Computed values

With rev-vdW-DF2, we obtain for SnCa2PCl3 (space group P4/mmm) (remark: doubtful: the k-mesh, or the interpolation on it, may be too coarse) a N(E) within ~0.2 eV of E_F of 0.122 states/eV per atom.
With DFT (PBEsol), we obtain for GaNiMn2N (space group P4/mmm) a N(E) within ~0.2 eV of E_F of 0.570 states/eV per atom, a spin polarization near E_F of -0.34 % and a maximum site-projected spin moment of 1.606 Bohr magnetons.
Calculations on Sr2HfNbO6 (space group P4/mmm) with DFT (PBEsol) yield a N(E) within ~0.2 eV of E_F of 0.227 states/eV per atom.
With LDA (VWN), we obtain for W2MoCrN4 (space group P3m1) (remark: doubtful) a N(E) within ~0.2 eV of E_F of 0.478 states/eV per atom.
With DFT (PBE), we obtain for ZrTiC2 (space group P-6m2) a N(E) within ~0.2 eV of E_F of 0.135 states/eV per atom.
With DFT (PBE), we obtain for Ni6GaSn (space group P-6m2) (+3.6% biaxial strain in the (0001) plane) (remark: doubtful) a N(E) within ~0.2 eV of E_F of 0.780 states/eV per atom.
With r2SCAN meta-GGA, we obtain for Ta2CS (space group R-3m) (-3.6% biaxial (10-10) strain at constant perpendicular cell length) a N(E) within ~0.2 eV of E_F of 0.315 states/eV per atom, a mean carrier speed at the Fermi energy of 6.293 10⁵ m/s, a strain energy of 63.61 meV atom⁻¹ and an average of the two in-plane principal stresses (tension taken as positive) of -22.48 GPa.
With revPBE, we obtain for ε-Ti2N (space group P42/mnm) a N(E) within ~0.2 eV of E_F of 0.472 states/eV per atom.
With DFT (PBEsol), we obtain for Zr4NbN5 (space group Immm) a N(E) within ~0.2 eV of E_F of 0.359 states/eV per atom.
Calculations on A-site-ordered perovskite Co2LaBaO6 (space group P4/mmm) with AM05 yield a N(E) within ~0.2 eV of E_F of 0.834 states/eV per atom, a spin polarization near E_F of -76.01 % and a maximum site-projected spin moment of 1.760 Bohr magnetons.
With DFT (PBEsol), we obtain for TaVCo2 (space group P4/mmm) (on the lattice of TaVRu2) a N(E) within ~0.2 eV of E_F of 0.979 states/eV per atom, a mean carrier speed at the Fermi energy of 2.518 10⁵ m/s, a spin polarization near E_F of 34.53 % and a maximum site-projected spin moment of 0.555 Bohr magnetons.
In the lab, unstrained PbFe0.5Nb0.5O3 (alloy, rhombohedral perovskite, R3) shows an ordered moment of 2.55 μB (polycrystal, for Fe, 4.2 K, neutron diffraction). Calculations on NbFePb2O6 (space group P4/mmm) (biaxial ε_∥ = -1.2%, (001) plane) with DFT (PBE) (remark: not the ground state) yield a N(E) within ~0.2 eV of E_F of 0.262 states/eV per atom, a spin polarization near E_F of -52.82 %, a maximum site-projected spin moment of 3.391 Bohr magnetons, a strain energy of 3.657 meV atom⁻¹ and an average of the two in-plane principal stresses (tension taken as positive) of -3.332 GPa.
With PBE+D3(BJ)-ATM, we obtain for PtIr3Cu6 (space group P-6m2) (P = 4 GPa) a N(E) within ~0.2 eV of E_F of 0.937 states/eV per atom.
Calculations on MgSnCTe (space group R3m) with WC+SOC yield a N(E) within ~0.2 eV of E_F of 0.166 states/eV per atom and a mean carrier speed at the Fermi energy of 2.884 10⁵ m/s.
Calculations on Al2NAs (space group P3m1) with DFT (PBEsol) yield a N(E) within ~0.2 eV of E_F of 0.111 states/eV per atom.
With DFT-LDA, we obtain for InGa (space group Pm-3m) a N(E) within ~0.2 eV of E_F of 0.396 states/eV per atom.
Calculations on MoTaZr2C4 (space group C2/m) (biaxial ε_∥ = +1.5%, (100) plane) with RPBE yield a N(E) within ~0.2 eV of E_F of 0.376 states/eV per atom.
With DFT (PBE), we obtain for RuH3 (space group R-3c) (P = 12 GPa) a N(E) within ~0.2 eV of E_F of 0.218 states/eV per atom and a maximum site-projected spin moment of 0.000 Bohr magnetons.
With RPBE, we obtain for RuCaSrO4 (space group I4mm) a N(E) within ~0.2 eV of E_F of 0.481 states/eV per atom and a spin polarization near E_F of 7.07 %.
Calculations on BaYCu2O5 (space group P4/mmm) with DFT (PBEsol) yield a N(E) within ~0.2 eV of E_F of 0.479 states/eV per atom.
With r2SCAN meta-GGA, we obtain for RbC8 (space group P6/mmm) (ε_[0001] = +2%, uniaxial) a N(E) within ~0.2 eV of E_F of 0.225 states/eV per atom.
Calculations on W2GeSi3 (space group Amm2) (-2.25% biaxial strain in the (001) plane, other dimensions held) with DFT-LDA (remark: doubtful) yield a N(E) within ~0.2 eV of E_F of 0.123 states/eV per atom.
Calculations on NiCo6Ru (space group Pm) with DFT (PBEsol) yield a N(E) within ~0.2 eV of E_F of 1.360 states/eV per atom, a spin polarization near E_F of -36.76 % and a maximum site-projected spin moment of 1.659 Bohr magnetons.
Calculations on Ni2Pd3Co (space group C2/m) (ε_[001] = -3%, uniaxial) with DFT-LDA yield a N(E) within ~0.2 eV of E_F of 1.302 states/eV per atom, a spin polarization near E_F of -69.53 %, a maximum site-projected spin moment of 1.849 Bohr magnetons, a strain energy of 9.445 meV atom⁻¹ and a uniaxial normal stress (compression negative) of -7.989 GPa.